Calculated properties

compound, system, functional, remark, result
amorphous SiO2 with 4.1 OH per 100 Å² of surface, "(cyclopentadienyl)trimethoxohafnium adsorbed, 1.45 nm² cell", transition-state theory on rev-vdW-DF2//r2SCAN+rVV10, not checked against measurements; one patch of a glass that a learned potential made; the slab has a lower form, Arrhenius parameter E_a of molecular desorption at 250 °C 1.26 eV; log10 of the rate coefficient for molecular desorption in s⁻¹ at 150 °C 7.1; log10 of the rate coefficient for molecular desorption in s⁻¹ at 250 °C 10.0; log10 of the rate coefficient for molecular desorption in s⁻¹ at 350 °C 11.9
pristine Ru(0001), "tetraisopropoxohafnium adsorbed on a full inhibitor layer of (dimethylamino)trimethylsilane (bound by SiMe3(NMe2) → SiC5H14N* + ½ H2; 1.9 per nm²), less one molecule per cell,, 1.57 nm² cell", transition-state theory on rev-vdW-DF2//r2SCAN+rVV10, not checked against measurements; with estimated vibrations, Arrhenius parameter E_a of molecular desorption at 250 °C 1.68 eV; log10 of the rate coefficient for molecular desorption in s⁻¹ at 150 °C 1.5; log10 of the rate coefficient for molecular desorption in s⁻¹ at 250 °C 5.4; log10 of the rate coefficient for molecular desorption in s⁻¹ at 350 °C 8.0
amorphous Ta2O5 with 4.7 OH per 100 Å² of surface, "bis(ethylcyclopentadienyl)ruthenium adsorbed on a full inhibitor layer of acetylacetone (enol) (bound by Hacac + OH* → C5H7O2* + H2O; 3.1 per nm²), 1.27 nm² cell", transition-state theory on ωB97M-V//r2SCAN+rVV10, not checked against measurements; crowded by its periodic images; one patch of a glass that a learned potential made; the slab has a lower form; with estimated vibrations, Arrhenius parameter E_a of molecular desorption at 250 °C 0.97 eV; log10 of the rate coefficient for molecular desorption in s⁻¹ at 150 °C 6.7; log10 of the rate coefficient for molecular desorption in s⁻¹ at 250 °C 8.9; log10 of the rate coefficient for molecular desorption in s⁻¹ at 350 °C 10.4
amorphous Si3N4 with 4.3 NH2 and 4.3 NH per nm², "hexanethiol adsorbed, 1.16 nm² cell", transition-state theory on HSE06-D3(BJ)//r2SCAN+rVV10, not checked against measurements; one patch of a glass that a learned potential made; the slab has a lower form, Arrhenius parameter E_a of molecular desorption at 250 °C 0.92 eV; log10 of the rate coefficient for molecular desorption in s⁻¹ at 150 °C 6.9; log10 of the rate coefficient for molecular desorption in s⁻¹ at 250 °C 9.0; log10 of the rate coefficient for molecular desorption in s⁻¹ at 350 °C 10.4; log10 of the rate coefficient for molecular desorption in s⁻¹ at 450 °C 11.4
bare Mo(110), "trimethoxy(phenyl)silane adsorbed, 1.12 nm² cell", transition-state theory on r2SCAN+rVV10, crowded by its periodic images, Arrhenius parameter E_a of molecular desorption at 250 °C 4.52 eV; log10 of the desorption prefactor of the molecularly adsorbed species in s⁻¹ at 250 °C 21.1; log10 of the rate coefficient for molecular desorption in s⁻¹ at 150 °C -32.8; log10 of the rate coefficient for molecular desorption in s⁻¹ at 250 °C -22.4; log10 of the rate coefficient for molecular desorption in s⁻¹ at 350 °C -15.5; log10 of the rate coefficient for molecular desorption in s⁻¹ at 450 °C -10.5
TiN(111) with θ(O) = 1 at the next N sites and θ(H) = 1/3 on top of the O, "MoOF4 adsorbed, 0.93 nm² cell", transition-state theory on rev-vdW-DF2//r2SCAN+rVV10, not checked against measurements; crowded by its periodic images; the adsorbed molecule is an ion, Arrhenius parameter E_a of molecular desorption at 250 °C 1.32 eV; log10 of the rate coefficient for molecular desorption in s⁻¹ at 150 °C 1.4; log10 of the rate coefficient for molecular desorption in s⁻¹ at 250 °C 4.4; log10 of the rate coefficient for molecular desorption in s⁻¹ at 350 °C 6.5; log10 of the rate coefficient for molecular desorption in s⁻¹ at 450 °C 7.9
pristine W(110), "Mo(CO)6 adsorbed on a full inhibitor layer of pyrrole (bound by pyrrole → C4H4N* + ½ H2; 4.7 per nm²), less one molecule per cell,, 1.48 nm² cell", transition-state theory on rev-vdW-DF2//r2SCAN+rVV10, not checked against measurements; with estimated vibrations, Arrhenius parameter E_a of molecular desorption at 250 °C 0.77 eV; log10 of the rate coefficient for molecular desorption in s⁻¹ at 150 °C 10.4; log10 of the rate coefficient for molecular desorption in s⁻¹ at 250 °C 12.1
amorphous HfO2 with 6.7 OH per 100 Å² of surface, "tricarbonyl(trimethylenemethane)ruthenium adsorbed on a full inhibitor layer of 3-hexyne (bound by hexyne + H* → C6H11*; 2.5 per nm²), 1.19 nm² cell", transition-state theory on HSE06-D3(BJ)//r2SCAN+rVV10, not checked against measurements; one patch of a glass that a learned potential made; with estimated vibrations, Arrhenius parameter E_a of molecular desorption at 250 °C 0.49 eV; log10 of the rate coefficient for molecular desorption in s⁻¹ at 150 °C 11.7; log10 of the rate coefficient for molecular desorption in s⁻¹ at 250 °C 12.9
pristine Cu(111), "1-octanethiol adsorbed, 1.48 nm² cell", transition-state theory on r2SCAN+rVV10, -, Arrhenius parameter E_a of molecular desorption at 250 °C 1.61 eV; log10 of the desorption prefactor of the molecularly adsorbed species in s⁻¹ at 250 °C 19.1; log10 of the rate coefficient for molecular desorption in s⁻¹ at 150 °C -0.1; log10 of the rate coefficient for molecular desorption in s⁻¹ at 250 °C 3.6; log10 of the rate coefficient for molecular desorption in s⁻¹ at 350 °C 6.1; log10 of the rate coefficient for molecular desorption in s⁻¹ at 450 °C 7.8
amorphous Al2O3 with 7.2 OH per 100 Å² of surface, "MoCl5 adsorbed on a full inhibitor layer of butylsilane (bound by SiH3(nBu) + H* → SiC4H11* + H2; 2.7 per nm²), less one molecule per cell,, 1.11 nm² cell", transition-state theory on HSE06-D3(BJ)//r2SCAN+rVV10, not checked against measurements; one patch of a glass that a learned potential made; the slab has a lower form; with estimated vibrations, Arrhenius parameter E_a of molecular desorption at 400 °C 1.38 eV; log10 of the rate coefficient for molecular desorption in s⁻¹ at 250 °C 4.9; log10 of the rate coefficient for molecular desorption in s⁻¹ at 400 °C 7.9; log10 of the rate coefficient for molecular desorption in s⁻¹ at 550 °C 9.7
"hydroxylated ZrO2(-111) in the monoclinic phase, with 4.5 bridging OH/nm²", "(1-ethyl-1,4-cyclohexadiene)(ethylbenzene)ruthenium adsorbed, 1.33 nm² cell", transition-state theory on r2SCAN+rVV10, not checked against measurements, Arrhenius parameter E_a of molecular desorption at 250 °C 1.03 eV; log10 of the desorption prefactor of the molecularly adsorbed species in s⁻¹ at 250 °C 18.3; log10 of the rate coefficient for molecular desorption in s⁻¹ at 150 °C 6.1; log10 of the rate coefficient for molecular desorption in s⁻¹ at 250 °C 8.4; log10 of the rate coefficient for molecular desorption in s⁻¹ at 350 °C 10.0; log10 of the rate coefficient for molecular desorption in s⁻¹ at 450 °C 11.1
amorphous InGaZnO4 with 6.9 OH per 100 Å² of surface, "HfCl4 adsorbed on a full inhibitor layer of butanethiol (bound by BuSH + OH* → C4H9S* + H2O; 5.2 per nm²), less one molecule per cell,, 1.16 nm² cell", transition-state theory on rev-vdW-DF2//r2SCAN+rVV10, not checked against measurements; one patch of a glass that a learned potential made; the slab has a lower form; with estimated vibrations, Arrhenius parameter E_a of molecular desorption at 250 °C 0.65 eV; log10 of the rate coefficient for molecular desorption in s⁻¹ at 150 °C 11.3; log10 of the rate coefficient for molecular desorption in s⁻¹ at 250 °C 12.8